First-principles data

With PBE, we obtain for the (100) surface of SnGe (Fmmm) (11.0 Å film) (remark: doubtful) a density of states within about 0.2 eV of the Fermi level of 0.510 states/eV per atom.
With PBEsol, we obtain for the (11-20) facet of Co1 Zn1 (P-6m2, hexagonal) (slab thickness = 5.1 Å) a density of states within about 0.2 eV of the Fermi level of 0.930 states/eV per atom, a spin polarisation near the Fermi level of -60.29 % and a largest spin moment on one atom of 1.593 μB.
With r2SCAN, we obtain for Ni1 Pt1 Si2 (Pmc21, orthorhombic) a density of states within about 0.2 eV of the Fermi level of 0.227 states/eV per atom.
Calculations on rhodium monosilicide (P21/c, monoclinic) with PBE (remark: doubtful) yield a density of states within about 0.2 eV of the Fermi level of 0.094 states/eV per atom.